compound, symmetry, method, magnetic moment [μ_B/atom]
Li5InTe4, I-4, HSEsol, 0.00